DFT results

Compound	Space group	Functional	Remark	top zone-centre optical mode [cm^-1]
Nb4InSnC2	P-6m2	HSE	without LO-TO splitting	652
Ag8CuSn3	P3m1	SevenNet-0 (machine-learned potential)	without LO-TO splitting	187